Simulation summary

r2SCAN run on NiFeTi₆ in #139 finished: plasma frequency = 2.47 eV, rms Fermi velocity = 1.97 ×10⁵ m/s, resistivity times mean free path = 17.4 ×10⁻¹⁶ Ω m², lowest plasma frequency = 1.94 eV, highest plasma frequency = 2.70 eV, resistivity times mean free path along best axis = 15.1 ×10⁻¹⁶ Ω m²
r2SCAN run on Pd₂Ni₇Fe₃ in #12 finished: plasma frequency = 5.57 eV, rms Fermi velocity = 3.95 ×10⁵ m/s, resistivity times mean free path = 9.03 ×10⁻¹⁶ Ω m², lowest plasma frequency = 4.77 eV, highest plasma frequency = 6.64 eV, resistivity times mean free path along best axis = 5.05 ×10⁻¹⁶ Ω m²